Relaxed structures from a DFT study of the aqueous cleavage of the Ge-Ge bond of GeH(GeH3)(OH)-GeH3 (a cluster model of germanium) by OH⁻ with N(CH3)4⁺; 3 further explicit waters, its parts already together

They can include metastable forms and fragments. Learned potentials proposed many of the starting structures.

The reactants' complex (4 C, 3 Ge, 27 H, 1 N and 5 O atoms, singlet), relaxed in B3LYP-D4 in a continuum of water:
40
pbc="F F F"
O 0.672 1.478 -1.125
Ge 1.352 2.174 0.369
Ge -0.273 2.102 2.207
Ge 3.409 0.997 0.989
O -1.936 3.279 -3.154
C 0.431 -1.702 0.938
N -0.89 -2.36 0.677
C -1.101 -2.48 -0.803
C -0.902 -3.724 1.297
C -1.986 -1.529 1.272
O -1.91 1.258 -1.227
O 1.963 -0.542 -2.168
O 0.864 3.08 -3.171
H -2.057 2.587 -2.463
H 1.702 3.669 0.098
H -0.009 3.25 3.21
H -1.726 2.259 1.699
H -0.202 0.779 2.998
H 4.035 1.614 2.261
H 4.471 1.07 -0.133
H 3.145 -0.495 1.281
H -0.957 3.318 -3.245
H 0.422 -0.712 0.471
H 0.57 -1.611 2.021
H 1.222 -2.321 0.5
H -2.068 -2.966 -0.977
H -1.094 -1.475 -1.238
H -0.287 -3.084 -1.222
H -1.875 -4.188 1.098
H -0.743 -3.615 2.377
H -0.095 -4.317 0.85
H -2.945 -2.019 1.066
H -1.817 -1.453 2.352
H -1.956 -0.535 0.812
H -2.242 1.514 -0.354
H -0.895 1.327 -1.145
H 2.081 -1.193 -1.461
H 1.466 0.224 -1.731
H 1.33 3.873 -2.869
H 0.829 2.469 -2.356

The products' complex (4 C, 3 Ge, 27 H, 1 N and 5 O atoms, singlet), relaxed in B3LYP-D4 in a continuum of water:
40
pbc="F F F"
O -2.212 -0.199 0.701
Ge -1.429 1.097 1.596
Ge 0.158 0.259 3.259
Ge 3.169 2.246 1.152
O -3.073 0.512 -1.677
C -0.145 -1.429 -2.13
N 1.131 -0.673 -1.908
C 2.13 -1.057 -2.957
C 1.676 -1.004 -0.552
C 0.86 0.799 -1.99
O -4.574 -0.954 1.623
O -2.73 2.029 2.519
O -1.276 -2.606 1.209
H -3.103 1.491 3.234
H -0.913 2.205 0.65
H -0.612 -0.549 4.326
H 1.224 -0.66 2.634
H 0.877 1.425 3.968
H 3.783 2.367 -0.255
H 1.639 2.222 1.044
H 3.611 3.449 2.005
H -2.745 0.248 -0.758
H -0.536 -1.167 -3.12
H 0.073 -2.502 -2.074
H -0.856 -1.141 -1.349
H 3.053 -0.491 -2.781
H 2.32 -2.134 -2.879
H 1.713 -0.812 -3.941
H 2.621 -0.466 -0.416
H 0.948 -0.689 0.203
H 1.84 -2.086 -0.495
H 1.8 1.335 -1.819
H 0.128 1.061 -1.218
H 0.463 1.024 -2.986
H -3.679 -0.64 1.287
H -5.132 -0.164 1.605
H -3.916 0.961 -1.516
H -1.609 -1.675 1.006
H -0.335 -2.581 0.987
H 3.659 0.945 1.81

An intermediate (4 C, 3 Ge, 27 H, 1 N and 5 O atoms, singlet), relaxed in B3LYP-D4 in a continuum of water:
40
pbc="F F F"
O -2.267 -2.261 -1.757
Ge -2.329 -1.579 0.149
Ge -0.279 -2.803 0.633
Ge -2.449 0.788 -0.439
O -2.281 -3.161 3.746
C 1.788 2.595 0.408
N 2.151 1.608 -0.66
C 3.633 1.634 -0.882
C 1.448 1.971 -1.933
C 1.734 0.233 -0.233
O -2.352 -0.99 2.213
O -0.34 -1.031 -3.113
O -0.354 0.594 2.945
H -3.114 -2.084 -2.193
H -3.682 -2.283 0.407
H -0.625 -4.23 1.124
H 0.604 -2.954 -0.624
H 0.568 -2.134 1.733
H -3.81 1.368 0.018
H -1.356 1.619 0.263
H -2.325 1.047 -1.959
H -1.918 -3.855 3.176
H 2.295 2.306 1.336
H 2.114 3.591 0.087
H 0.7 2.573 0.544
H 3.921 2.644 -1.197
H 4.13 1.371 0.059
H 3.881 0.904 -1.662
H 1.732 1.248 -2.706
H 0.367 1.934 -1.756
H 1.754 2.983 -2.224
H 1.999 -0.475 -1.026
H 0.651 0.232 -0.07
H 2.257 -0.017 0.697
H -3.194 -0.55 2.403
H -2.309 -2.344 3.159
H -0.423 -0.1 -2.863
H -1.078 -1.488 -2.608
H -1.116 0.003 2.658
H -0.126 1.093 2.148

An intermediate (4 C, 3 Ge, 27 H, 1 N and 5 O atoms, singlet), relaxed in B3LYP-D4 in a continuum of water:
40
pbc="F F F"
O 1.094 -0.54 -1.843
Ge -0.415 -1.314 -2.493
Ge -1.819 0.52 -3.263
Ge -3.52 -0.487 0.492
O 0.575 -3.634 0.42
C 0.42 -0.342 1.735
N 0.666 1.135 1.667
C 2.085 1.383 1.252
C 0.424 1.747 3.013
C -0.263 1.751 0.664
O 1.673 2.039 -2.487
O 2.748 -2.34 -0.615
O -1.166 -2.253 -1.129
H 1.739 -1.188 -1.463
H 0.016 -2.419 -3.477
H -1.269 1.037 -4.605
H -1.797 1.651 -2.224
H -3.257 0.012 -3.457
H -3.835 1.02 0.05
H -3.307 -0.117 2.037
H -5.063 -0.889 0.671
H -0.11 -3.129 -0.094
H 0.606 -0.768 0.745
H 1.104 -0.775 2.474
H -0.622 -0.508 2.029
H 2.25 2.466 1.206
H 2.243 0.931 0.267
H 2.749 0.925 1.995
H 1.113 1.29 3.733
H -0.616 1.552 3.301
H 0.605 2.826 2.943
H -0.05 2.825 0.608
H -0.094 1.274 -0.306
H -1.294 1.582 0.995
H 1.108 2.569 -1.906
H 1.475 1.104 -2.233
H 3.206 -2.951 -1.212
H 2.023 -2.875 -0.202
H -1.856 -1.721 -0.631
H 0.431 -3.386 1.345
